Calculated properties

| crystal | case | theory | remark | result |
|---|---|---|---|---|
| α-cristobalite SiO2(101) with a single-silanol density of 4.9 nm⁻² | band of the C-C stretch of CH bonded to two C and Hf (the lower in wavenumber of 2 such; one mode per cell) at the reacting site before the step O-Hf(C5H5)(NMe2)(OH)* + H2O → O-Hf(C5H5)(OH)2* + HNMe2 (earlier: HfCp(NMe2)3 binds at O-H and loses NMe2 as HNMe2, then H2O replaces the grafted group's NMe2 with OH, releasing HNMe2), cell covering 1.6 square nanometres | rev-vdW-DF2 | such values missed their lab check in r2SCAN+rVV10 | harmonic frequency 1122 1/cm |
| hydroxylated (-111) surface of monoclinic HfO2 with 2.3 terminal OH/nm² and 2.3 bridging OH/nm² | band of the C-H stretch of CH bonded to two C and Hf (10 modes per cell) at the reacting site after the step O-H* + HfCp2Cl2 → O-Hf(C5H5)2Cl* + HCl, cell covering 1.3 square nanometres | rev-vdW-DF2 | such values missed their lab check in r2SCAN+rVV10; the product may have lower forms | ω_harm (intensity-weighted mean) 3124 1/cm |